{"formula": "ZnMgO2", "sg": "Pmc21", "case": "Ta at the Mg position, ordered alloy", "xc": "HSE06", "zero phonon line (hole capture at charge +2) [eV]": 3.13, "relaxation energy (hole capture at charge +2) [eV]": 1.25, "mean phonon energy (hole capture at charge +2) [meV]": 72, "lower bound on the Huang Rhys factor (hole capture at charge +2)": 17.4, "classical barrier to nonradiative capture (hole capture at charge +2) [eV]": 0.71, "emission peak if radiative (hole capture at charge +2) [eV]": 1.88}